Calculated properties

Hf3Mo3Sn2 in R32, -1.2% biaxial strain in the (11-20) plane
functional: r2SCAN
lattice constant c: 9.006 Å
density: 11.87 g/cm³
mean distance to the nearest neighbour: 2.712 Å
shortest distance from Hf to its first shell of neighbours: 2.627 Å
longest distance from Hf to its first shell of neighbours: 3.379 Å
strain normal to the (11-20) plane: 1.298 %

Zr2GeSiO8 in #115, (100)-plane biaxial strain: +3%
functional: PBEsol
lattice constant c: 8.642 Å
density: 2.280 g/cm³
mean distance to the nearest neighbour: 1.738 Å
shortest distance from Ge to its first shell of neighbours: 1.750 Å
longest distance from Ge to its first shell of neighbours: 1.754 Å
strain normal to the (100) plane: -3.902 %

WCa2TeO8 in #82, (100)-plane biaxial strain: -3%
functional: r2SCAN
lattice constant c: 11.02 Å
density: 5.672 g/cm³
mean distance to the nearest neighbour: 1.911 Å
shortest distance from O to its first shell of neighbours: 1.788 Å
longest distance from O to its first shell of neighbours: 1.838 Å
strain normal to the (100) plane: 2.854 %

Mn2CoCuSb2 in P-4m2, +3% biaxial strain in the (100) plane
functional: PBEsol
lattice constant c: 6.103 Å
density: 7.605 g/cm³
mean distance to the nearest neighbour: 2.527 Å
shortest distance from Co to its first shell of neighbours: 2.483 Å
longest distance from Co to its first shell of neighbours: 2.556 Å
strain normal to the (100) plane: -2.644 %

VAu2CS in #187
functional: PBE
remark: doubtful
lattice constant c: 9.060 Å

TiLaRbO4 in #107, (100)-plane biaxial strain: -0.8%
functional: PBEsol
lattice constant c: 16.62 Å
density: 4.980 g/cm³
mean distance to the nearest neighbour: 2.171 Å
shortest distance from Ti to its first shell of neighbours: 1.732 Å
longest distance from Ti to its first shell of neighbours: 1.935 Å
strain normal to the (100) plane: 0.398 %

CuW in #129, (100)-plane biaxial strain: -0.8%
functional: PBEsol
lattice constant c: 5.451 Å
density: 14.91 g/cm³
mean distance to the nearest neighbour: 2.564 Å
shortest distance from W to its first shell of neighbours: 2.614 Å
longest distance from W to its first shell of neighbours: 3.208 Å
strain normal to the (100) plane: 0.959 %

Ni2Pt5CoFe2 in #99, (100)-plane biaxial strain: +1%
functional: PBE
lattice constant c: 18.73 Å
density: 15.16 g/cm³
mean distance to the nearest neighbour: 2.677 Å
shortest distance from Pt to its first shell of neighbours: 2.650 Å
longest distance from Pt to its first shell of neighbours: 2.740 Å
strain normal to the (100) plane: -0.629 %